First-principles data

m-HfO2, Lu_{Hf}–W_{Hf}, charge 0, spin 1/2, about C1 symmetry, nucleus: W with 7 O at 1.92 to 2.22 Å, part of the defect and with the most spin
functional: r2SCAN on HSE06 geometries
remark: transition-metal guests' couplings missed their lab check; the orbital term is left out, and may be large; the isotropic part lacks core polarization; in a test radical the isotropic part was over 25% off the all-electron value
axial ¹⁸³W hyperfine coupling b (A∥ = a + 2b): 33.1 MHz